Calculated properties

CaH₂ (Fm3̄m), (001) in-plane biaxial strain of -1% / HSE06 hybrid DFT / theoretical smallest direct gap 4.137 eV / energy relative to the unstrained cell 1.079 meV/atom / mean in-plane stress, positive in tension -1.130 GPa
MoInO₄ (P3̄m1) / vdW-DF (remark: doubtful: it includes the strain energy of another functional's geometry) / energy of formation -1.92 eV/atom